{"compound": "PbZrO₂Se", "space_group": "No. 123", "system": "in the unit cell of BaZrO₂Se", "method": "MACE-MPA-0 (machine-learned potential)", "Hill shear modulus [GPa]": 40.12, "modulus of elasticity (Hill average) [GPa]": 104.9, "stiffness matrix element C11 [GPa]": 176.5, "stiffness matrix element C12 [GPa]": 77.20, "stiffness matrix element C13 [GPa]": 36.77, "stiffness matrix element C33 [GPa]": 165.8}
{"compound": "AlGa4As5", "space_group": "I-4", "method": "PET-OMat-S+D3(BJ) (machine-learned potential)", "Hill shear modulus [GPa]": 39.72, "modulus of elasticity (Hill average) [GPa]": 99.66, "Poisson's ratio from the Hill-averaged bulk and shear moduli": 0.255, "H_V (empirical estimate) [GPa]": 5.997, "polycrystalline P-wave velocity [km/s]": 4.947, "polycrystalline transverse sound velocity [km/s]": 2.838}
{"compound": "Ga₂AlSb₃ (gallium aluminum antimonide)", "space_group": "No. 119", "method": "LDA", "Hill shear modulus [GPa]": 32.23, "modulus of elasticity (Hill average) [GPa]": 81.06, "stiffness matrix element C11 [GPa]": 104.3, "stiffness matrix element C12 [GPa]": 21.85, "stiffness matrix element C13 [GPa]": 40.74}
{"compound": "GeSSe", "space_group": "No. 156", "method": "rev-vdW-DF2", "Hill shear modulus [GPa]": 20.30, "modulus of elasticity (Hill average) [GPa]": 51.86, "stiffness matrix element C11 [GPa]": 118.6, "stiffness matrix element C12 [GPa]": 40.92, "stiffness matrix element C13 [GPa]": 19.18, "stiffness matrix element C33 [GPa]": 32.34}
{"compound": "CsScMo2O8", "space_group": "P-3m1", "method": "CHGNet 0.3.0 (machine-learned potential)", "Hill shear modulus [GPa]": 11.07, "modulus of elasticity (Hill average) [GPa]": 27.35, "stiffness matrix element C11 [GPa]": 56.23, "stiffness matrix element C12 [GPa]": 18.14, "stiffness matrix element C13 [GPa]": 7.14, "stiffness matrix element C33 [GPa]": 14.63}
{"compound": "MgGePb₂N₄", "space_group": "No. 39", "method": "PET-OMat-S (machine-learned potential)", "Hill shear modulus [GPa]": 24.19, "modulus of elasticity (Hill average) [GPa]": 66.71, "largest normal-mode wavenumber at the simulation cell's Brillouin-zone center [1/cm]": 625.8, "total energy with respect to the I4̄-ordered phase [meV atom⁻¹]": 12.50, "Poisson's ratio from the Hill-averaged bulk and shear moduli": 0.379, "polycrystalline P-wave velocity [km/s]": 4.074}
{"compound": "Ti2WNiSi4", "space_group": "Pm", "method": "MACE-MPA-0 (machine-learned potential)", "Hill shear modulus [GPa]": 62.56, "modulus of elasticity (Hill average) [GPa]": 168.2}
{"compound": "Cd₄HfSnO₈ (cadmium hafnium tin oxide)", "space_group": "No. 10", "method": "MACE-MPA-0 (machine-learned potential)", "Hill shear modulus [GPa]": 43.48, "modulus of elasticity (Hill average) [GPa]": 117.5, "Poisson's ratio from the Hill-averaged bulk and shear moduli": 0.351, "polycrystalline P-wave velocity [km/s]": 4.931, "polycrystalline transverse sound velocity [km/s]": 2.360, "Debye characteristic temperature from elastic data [K]": 333.5}
{"compound": "Cd₂SSe", "space_group": "No. 166", "method": "PBEsol", "Hill shear modulus [GPa]": 33.94, "modulus of elasticity (Hill average) [GPa]": 88.83, "stiffness matrix element C11 [GPa]": 119.8, "stiffness matrix element C12 [GPa]": 54.96, "stiffness matrix element C13 [GPa]": 57.13, "stiffness matrix element C33 [GPa]": 117.6}
{"compound": "RuMo₃Si₈ (ruthenium molybdenum silicide)", "space_group": "No. 65", "method": "PET-OMat-S (machine-learned potential)", "Hill shear modulus [GPa]": 110.5, "modulus of elasticity (Hill average) [GPa]": 271.3}
{"compound": "intermetallic PdAuAg₆", "space_group": "No. 123", "method": "SevenNet-0 (machine-learned potential)", "Hill shear modulus [GPa]": 17.83, "modulus of elasticity (Hill average) [GPa]": 50.52, "stiffness matrix element C11 [GPa]": 116.3, "stiffness matrix element C12 [GPa]": 93.19, "stiffness matrix element C13 [GPa]": 93.64, "stiffness matrix element C33 [GPa]": 115.7}
{"compound": "TiNb₂N₃ (titanium niobium nitride)", "space_group": "No. 12", "method": "PET-OMat-S (machine-learned potential)", "Hill shear modulus [GPa]": 124.8, "modulus of elasticity (Hill average) [GPa]": 325.1}